platinum tetrafluoride (110) [Fdd2] with a Ru₂B₃(101̄0) [P6₃/mmc] overlayer was studied in r2SCAN+rVV10, where its shortest nearest-neighbour distance across the interface equals 1.31 Å and its dipole potential step across the interface equals -2.98 eV.
hafnium oxide (210) [Pca2₁] with a Pt₂B(0001) [P6₃/mmc] overlayer was studied in r2SCAN+rVV10, where its shortest nearest-neighbour distance across the interface equals 2.05 Å and its dipole potential step across the interface equals 0.67 eV.